formula; symmetry; method; result
monoclinic ZrPtSi3; P2/m; DFT-r2SCAN; "elastic constant C44 87.7 GPa; elastic constant C55 84.1 GPa; elastic constant C66 74.3 GPa; elastic constant C15 -20.4 GPa; elastic constant C25 13.1 GPa; elastic constant C35 -11.0 GPa"
monoclinic Sc6SbAs5; C2/m; DFT-r2SCAN; "Sc–As nearest-neighbor distance 2.69 Å; Sc–Sb nearest-neighbor distance 2.86 Å"
monoclinic Ac2Fe2Si2C; C2/m; DFT-r2SCAN; "average net Bader charge per Ac atom 1.68 e; average net Bader charge per Fe atom -0.03 e; average net Bader charge per Si atom -0.91 e; average net Bader charge per C atom -1.48 e"
GdNiAl4Ge2; R-3m; DFT-r2SCAN; "logarithmic volume derivative of the magnetic moment 0.03; bulk modulus B 93.6 GPa"